Computed values

the 180° domain wall on (010) in polar orthorhombic (Pca21) Zr0.982Si0.018O2, with the tetragonal pattern reversed and the polar layers in register, which is locally Pbca, one random arrangement of 168 sites by r2SCAN+rVV10 => lattice constant a (of a single domain) 5.280 Å, lattice constant b (of a single domain) 5.052 Å, lattice constant c (of a single domain) 5.076 Å
gaseous WEtF5, name: ethylpentafluorotungsten by B2GP-PLYP-D3(BJ)//ωB97X-D3(BJ) (remark: not checked against measurements) => vertical ionization energy 11.06 eV, adiabatic ionization energy 9.64 eV, vertical electron affinity 2.17 eV, adiabatic electron affinity 2.72 eV, anion vertical detachment energy 3.26 eV
dissociation of adsorbed H$_{2}$ into 2 H adatoms on Ru(0001) at a Cp coverage of 2.5 nm⁻², cell cross-section 1.59 nm^2 by rev-vdW-DF2 (remark: this method missed its lab check on clean surfaces' barriers; the top lies below the separated reactants or products) => reverse activation barrier from the separately adsorbed products 1.02 eV, energy of the transition state relative to the gas-phase reactant -0.45 eV
adsorbed Al(CH$_{3}$)I$_{2}$ on Al/Sc-terminated Al$_{3}$Sc(111) by rev-vdW-DF2 => zero-point energy change on adsorption 0.01 eV, net Bader charge on the adsorbate -0.83 e, work function change on adsorption (one adsorbate per 1.16 nm²) 0.08 eV, highest harmonic wavenumber of the adsorbate 3019 cm-1
bare W(110), inhibitor layer of 2,2,6,6-tetramethyl-3,5-heptanedione (enol) (bound by Hthd → C11H19O2* + ½ H2), 1.48 nm² cell by RPBE//r2SCAN+rVV10 (remark: r2SCAN+rVV10 missed its lab check on layers' densities and losses; this form may be reached only by further steps) => saturation coverage (until sites run out or further molecules gain over 2.0 eV less than the first) 1.3 molecules per nm²
Sc-substituted AlN in the zinc blende structure, with a Sc cation site fraction of 16.7%, σ = 0, single SQS configuration, Al$_{40}$Sc$_{8}$N$_{48}$ by r2SCAN+rVV10 (remark: not checked against measurements) => energy relative to the wurtzite phase 64.2 meV per formula unit
Cl substituting for Ru at the coincidence interface of RuAl(110) with Ti-terminated TiN(111), area per solute 1.64 nm², supercell with 13:21 surface cells, rotation angle 11.3°, in-plane strains in TiN of 1.7% and -1.2% by DFT (r2SCAN) (remark: not checked against measurements; an idealized interface, with no sites tried inside the TiN) => segregation energy from a substitutional site in bulk RuAl (negative if bound) (most stable site) -1.30 eV
monoclinic ZrO$_{2}$(-111), hydroxylated (4.5 bridging OH per nm²), reaction C3H9OSi* + H* → C3H10OSi at a full inhibitor layer of (dimethylamino)trimethylsilane (bound by SiMe3(NMe2) + H* → SiC3H9* + C2H7N; 3.0 per nm²), simulation cell cross-section 1.33 nm² by transition-state theory on HSE06-D3(BJ)//r2SCAN+rVV10 (remark: r2SCAN+rVV10 missed its lab check on layers' densities and losses; the loss may only thin the layer) => log10 of the net rate per site in s⁻¹, ignoring competing reactions (150 °C) -6.3, log10 of the net rate per site in s⁻¹, ignoring competing reactions (250 °C) -1.6, log10 of the net rate per site in s⁻¹, ignoring competing reactions (350 °C) 1.6, log10 of the net rate per site in s⁻¹, ignoring competing reactions (450 °C) 3.9
SiO$_{2}$ (amorphous, 4.1 surface OH per nm²), C atom (in C16H41HfN4; bonded to 2 H, N and C; C-N 1.49 Å, C-C 1.51 Å; one of 3 alike) of reacted Hf(NEt2)4 (turned into C16H41HfN4 (with H from the slab, on O)), at a coverage of 0.34/nm² by PBEsol ΔSCF on r2SCAN+rVV10 geometries (remark: its lab check passed, but had no case like this; one small patch, and a learned potential made the glass; the surface is metastable, as it has a lower form; other products may be lower) => core-level C 1s binding energy (from the vacuum level of the adsorbate-free surface, calibrated to one measured line) 291.48 eV
F on O's site in amorphous In-Ga-Zn oxide (In:Ga:Zn = 5:1:6), at an O site originally bonded to Ga at 1.87 Å, Zn at 2.02 Å, Zn at 2.10 Å, Zn at 2.14 Å, Fermi level at the conduction band minimum, against ½F2 and ½O2 by DFT (r2SCAN) (remark: a learned potential made the glass; not checked against measurements; one site in one model; may include the glass's own relaxation; in a larger cell the conduction band may take its electrons) => formation energy (charge -1) 0.07 eV
Si-I, pair made of a germanium substitutional and a silicon vacancy, -1 charge state, S = 3/2, near-C3v symmetry by PBEsol on HSE06 geometries (remark: such values missed their lab check; the ground state is unsure; not corrected for spin contamination; values under 150 MHz may be the supercell's) => zero-field splitting D (spin-spin part only) 66 MHz, size of the zero-field splitting E (spin-spin part only) 0.00 MHz
gas-phase reaction BCl2(OtBu) → BCl(OtBu) + Cl by CCSD(T)//PBE0-D3(BJ) (remark: not checked against measurements) => bond dissociation enthalpy at 298 K 487.6 kJ/mol
HfO$_{2}$ (P2$_{1}$/c, No. 14), monoclinic baddeleyite phase, a < b < c, β = 100°, sheared on the (101) plane in the [010] direction, other stresses relaxed to zero by DFT (r2SCAN) => distance between the Hf-O neighbours that the load stretches most (at 0% shear strain) 2.239 Å, distance between the Hf-O neighbours that the load stretches most (at 1.4% shear strain) 2.256 Å, distance between the Hf-O neighbours that the load stretches most (at 3.5% shear strain) 2.285 Å, distance between the Hf-O neighbours that the load stretches most (at 7% shear strain) 2.344 Å, distance between the Hf-O neighbours that the load stretches most (at 10.5% shear strain) 2.417 Å, distance between the Hf-O neighbours that the load stretches most (at 14% shear strain) 2.523 Å
gaseous Ga(NEtMe)3, name: tris(ethylmethylamido)gallium by ωB97M-V//ωB97X-D3(BJ) => change in the cation's energy on relaxing from the neutral's geometry -0.43 eV
4H-SiC (P63mc) doped with arsenic to 3.0×10²¹ cm⁻³ (6.25% of the silicon sites), ordered array of neutral impurities on quasi-cubic (k) sites, 4 nearest-neighbor C, pure host's r2SCAN lattice, local symmetry 3m, spin-orbit coupling neglected by LAK on r2SCAN geometries (remark: not checked against measurements; another form is close in energy, and other methods may prefer it; the Fermi level is uncertain) => Fermi level above the conduction band edge 0.394 eV
solid Ti(C7H9N)Br4 (C7H9N has SMILES Cc1cccc(C)n1), crystal of discrete molecules, C2, 2 f.u. per primitive cell by rev-vdW-DF2 (remark: this method missed its lab check on differences between like compounds; this functional's sublimation energies depend on the pseudopotentials) => static sublimation energy (no vibrations) 119.9 kJ/mol, sublimation enthalpy at 298 K 115.6 kJ/mol, energy to separate the crystal into unrelaxed molecules 122.1 kJ/mol, energy change of a free molecule on relaxing from its shape in the crystal -2.3 kJ/mol
bare NiSi (010) substrate (Pnma axes, b < a, c), surface Si atom (bonded to 2 Ni, and to O and N of the adsorbate; 0.3 Å above the adsorbate-free surface's top heavy atom) beside reacted NO (split into N (on Ni and Si) and O (on Si)), at a coverage of 0.89/nm² by RPBE ΔSCF on r2SCAN+rVV10 geometries (remark: its lab check passed, but had no case like this; the thin slab distorts; the surface is metastable, as it has a lower form; other products may be lower) => core-level Si 2p3/2 binding energy (from the Fermi level, calibrated to one measured line) 100.40 eV, core-level Si 2p3/2 binding-energy shift (relative to the substrate's own line) 0.72 eV
gaseous SnF4(AsH3)⁻, doublet, in loosely held pieces, anion of: (arsine)tetrafluorotin by ωB97X-D3(BJ) => shortest Sn-F distance 1.950 Å, Sn-As distance 3.990 Å
a-InGaO (In:Ga = 1:1), O atom (bonded to 3 Ga at 1.85 to 2.08 Å), quenched sample no. 1, free of defects by r2SCAN with semicore states (remark: such values missed their lab check; a learned potential made the glass) => quadrupole coupling C_Q of ¹⁷O 5.43 MHz
Si-O bond breaking by HF(aq) in SiO$_{2}$ modeled as a Si(OSiH$_{3}$)$_{2}$(OH)-OH cluster, 1 M etchant, 3 more waters treated explicitly, associative channel by r2SCAN-D4/SMD//B3LYP-D4 (remark: this method missed its lab check) => Gibbs energy of the product complex relative to the separated reactants (25 °C) 2.3 kJ/mol
reduced-density amorphous InGaZnO$_{4}$ (ρ = 5.24 g cm⁻³), O atom (bonded to 2 In and 2 Ga; 3.32 Å from the defect) at interstitial H (charge -1; as H on metal; nearest metals Ga at 1.6 Å, In at 2.0 Å, Ga at 2.9 Å, Ga at 3.1 Å and Ga at 3.1 Å) by DFT (r2SCAN) (remark: such values missed their lab check; a learned potential made the glass; usually not the lowest form at this charge) => quadrupole coupling C_Q of ¹⁷O -2.95 MHz, field-gradient asymmetry η 0.38
substrate-free Hf$_{0.5}$Zr$_{0.5}$O$_{2}$ film 7 cation layers thick, cut parallel to the (011) plane of the antipolar Pbca crystal, Miller indices referred to a 10.0 × 5.2 × 5.1 Å cell, alternating Hf and Zr planes, clean surface by r2SCAN+rVV10 (remark: not checked against measurements) => mean bond length of O bound to 2 cations (at the face with the lower vacuum level) 2.01 Å, mean Bader charge of O bound to 2 cations (at the face with the lower vacuum level) -1.26 e, mean bond length of O bound to 3 cations (at the face with the lower vacuum level) 2.14 Å, mean Bader charge of O bound to 3 cations (at the face with the lower vacuum level) -1.32 e
chlorinated α-Al2O3(0001), with 5.1 terminal Cl and 5.1 bridging OH per nm², band of the O-H stretch of OH bonded to three Al (7 modes per cell), supercell cross-section 1.4 nm² by r2SCAN+rVV10 (remark: such values missed their lab check in r2SCAN+rVV10) => harmonic wavenumber of the band's lowest mode 3596 cm-1, harmonic wavenumber of the band's highest mode 3600 cm-1
NdAlO3 (R-3c) by r2SCAN+rVV10 with PBEsol's Born charges and ε∞ (remark: functionals give different space groups) => static permittivity (at 0 K) 23.0
hexagonal La$_{2}$O$_{3}$, manganese-for-lanthanum substitution, overall spin moment 2 μB when the defect charge is +2, 3 μB when it is +1 by DD-r2SCAN (remark: one charge is never the lowest (negative U); the host also self-traps holes; such values missed their lab check) => vertical emission energy if radiative (hole capture at charge +1) 0.30 eV, vertical photoionization energy (hole release from charge +2) 3.33 eV
a-GaZnO (Ga:Zn = 1:5), O atom (bonded to 4 Zn at 1.90 to 2.06 Å), quenched sample no. 1, free of defects by LAK on r2SCAN geometries (remark: such values missed their lab check; a learned potential made the glass; the sign means little, as η is near 1) => quadrupole coupling C_Q of ¹⁷O -0.54 MHz
Si$_{2}$N$_{2}$O (Cmc2$_{1}$, No. 36), hydrogen interstitial, charge 0, spin 1/2, about Cs symmetry, nucleus: O with 2 Si at 1.62 to 1.63 Å, 2.81 Å from the atom with the most spin by DD-PBE0 on HSE06 geometries (remark: this charge is never the stable one) => isotropic ¹⁷O hyperfine coupling a -0.41 MHz, axial ¹⁷O hyperfine coupling b (A∥ = a + 2b) -1.06 MHz, quadrupole coupling eQVzz/h of ¹⁷O -5.44 MHz, net spin on the atom (in its Voronoi cell) 0.005 electrons
Rh (Fm-3m, No. 225), freestanding (111) thin film (t = 1.76 nm), slab of 8 atomic layers, ordered O adlayer (8 atoms/nm²) on the top surface, 300 K, transport along [10-1] by PBEsol on rescaled r2SCAN geometries (remark: not checked against measurements; functionals differ widely on its moments; for the clean film: the relaxation wasn't fully converged) => ratio to the clean film's ballistic conductance (along the same crystal direction) 0.852
a-In–Ga–Zn–O with cation ratio In:Ga:Zn = 1:3:2, In atom (bonded to 5 O; 3.91 Å from the defect) at interstitial H (charge -1; as a hydroxyl; nearest metals Ga at 2.4 Å, Zn at 2.5 Å, In at 3.1 Å, Ga at 3.4 Å and Zn at 3.7 Å) by DFT (r2SCAN) (remark: not checked against measurements; a learned potential made the glass; it may ionize in a larger cell; metals trap two of the electrons, and in HSE06 such forms are almost never as stable as charge +1; without the cell's charged background, about 0.2 eV higher per unit of positive charge; with the core hole its sign may differ) => initial-state In 1s binding-energy shift (relative to its element's mean in the defect-free film) -0.21 eV, initial-state In 1s binding-energy shift (relative to the same atom without the defect) 0.11 eV
bilayer α-In$_{2}$Se$_{3}$ (tetrahedral sides facing each other) sliding from AcBbA BcCaB to AcBbA CaAbC stacking, biaxial strain ε = -2%, site order: bottom to top, uppercase = anion by r2SCAN+rVV10 (remark: not checked against measurements; a layer's own planes slip at some shifts, so it may keep its form only by symmetry) => energy of a shear domain wall (Frenkel-Kontorova model) 0.637 eV/nm, energy of a tensile domain wall (Frenkel-Kontorova model) 1.197 eV/nm, width of a tensile domain wall (Frenkel-Kontorova model) 7.35 nm
gaseous FeI(CO)4, name: tetracarbonyliodoiron by ωB97M-V//ωB97X-D3(BJ) => Fe 3d share of the orbital emptied by vertical ionization 62 %, I 5p share of the orbital emptied by vertical ionization 15 %, C 2p share of the orbital emptied by vertical ionization 8 %, C 2s share of the orbital emptied by vertical ionization 8 %, O 2p share of the orbital emptied by vertical ionization 4 %, root-mean-square radius of the orbital emptied by vertical ionization 1.6 Å
wurtzite GaN (P63mc), B on Ga's site next to a vacancy of Ga, net spin 2 μB at charge +1 and 3 μB at charge 0 by HISS (remark: the same atoms are lower as another defect; may be a broken-symmetry spin state; the spin is unsure; such values missed their lab check) => vertical emission energy if radiative (electron capture at charge +1) 2.13 eV, vertical photoionization energy (electron release from charge 0) 3.48 eV, vertical emission energy if radiative (hole capture at charge 0) 0.58 eV, vertical photoionization energy (hole release from charge +1) 1.92 eV